## NH4⁺-assisted cleavage by F⁻ of the Si–O bond in a Si(OSiH3)3-OH cluster representing SiO2 in water, 3 further explicit waters, etchant at 1 mol/L, its parts already together, associative path
ωB97M-V/C-PCM//B3LYP-D4 results
remark: this method missed its lab check; the change with temperature is unreliable
log10 of the Eyring rate constant per bond (s⁻¹) at 80 °C and 1 M preassociated etchant: 3.3

## the aqueous cleavage of the Si-C bond of Si(OH)3-CH3 (a cluster model of a low-k organosilicate) by HF, 2 further explicit waters, etchant at 1 mol/L, associative path
PBE0-D3(BJ)/SMD//B3LYP-D4 results
remark: this method missed its lab check; the change with temperature is unreliable
log10(k_Eyring/s⁻¹) per bond at 80 °C with 1 mol/L etchant: -13.3

## reaction in water of the OH⁻ anion with the silicon nitride model compound Si(OH)3-NHSiH3 to break the Si–N bond, 6 further explicit waters, etchant at 1 mol/L, associative path
PBE0-D3(BJ)/SMD//B3LYP-D4 results
remark: this method missed its lab check; the change with temperature is unreliable; ωB97M-V's Si-N barriers are far below those from measured etch rates
log10(k_Eyring/s⁻¹) per bond at 80 °C with 1 mol/L etchant: 3.0

## cleavage of the Al–N bond by H3PO4 in water for the AlF2(H2O)-NHAl(OH)2(H2O) cluster model of AlN, 3 further explicit waters, etchant at 1 mol/L, a path on which the metal first binds the new group
r²SCAN-D4/SMD//B3LYP-D4 results
remark: this method missed its lab check; the change with temperature is unreliable; rough, as its top isn't a saddle; the metal has fewer neighbors than in many solids, so may react far more easily than its film; the metal may hold too few waters; ωB97M-V's barriers on metals are below measured ones; forms with a further bridge, which can be much lower, were left out
log10(k_Eyring/s⁻¹) per bond at 80 °C with 1 mol/L etchant: 4.8
log10(k_Eyring/s⁻¹) per bond at 160 °C with 1 mol/L etchant: 6.6

## the aqueous cleavage of the Si-O bond of SiH2(SiH3)-OH (a cluster model of silicon) by water (helped by H3PO4), 3 further explicit waters, etchant at 1 mol/L, associative path
ωB97M-V/C-PCM//B3LYP-D4 results
remark: this method missed its lab check; the change with temperature is unreliable
log10(k_Eyring/s⁻¹) per bond at 80 °C with 1 mol/L etchant: 0.9
log10(k_Eyring/s⁻¹) per bond at 160 °C with 1 mol/L etchant: 1.5

## reaction in water of the HF2⁻ anion with the silicon nitride model compound Si(NHSiH3)2(NH2)-NHSiH3 to break the Si–N bond, 3 further explicit waters, etchant at 1 mol/L, associative path
ωB97M-V/C-PCM//B3LYP-D4 results
remark: this method missed its lab check; probably overstates the barrier, as another protonated group would leave first; ωB97M-V's Si-N barriers are far below those from measured etch rates
log10(k_Eyring/s⁻¹) per bond at 25 °C with 1 mol/L etchant: -0.2

## Si–O bond cleavage in Si(OH)2F-OH by H2O in the aqueous phase, 3 further explicit waters, in pure water, associative path
PBE0-D3(BJ)/SMD//B3LYP-D4 results
remark: this method missed its lab check; the change with temperature is unreliable
base-10 logarithm of the per-bond Eyring rate (s⁻¹) in neat water at 80 °C: 3.5
base-10 logarithm of the per-bond Eyring rate (s⁻¹) in neat water at 160 °C: 3.3

## Si–O bond cleavage in SiH3-OH by H2O in the aqueous phase, 3 further explicit waters, in pure water, associative path
DLPNO-CCSD(T)/CBS//B3LYP-D4 plus ωB97M-V/SMD solvation results
remark: this method missed its lab check; the change with temperature is unreliable
base-10 logarithm of the per-bond Eyring rate (s⁻¹) in neat water at 80 °C: -4.4
base-10 logarithm of the per-bond Eyring rate (s⁻¹) in neat water at 160 °C: -2.7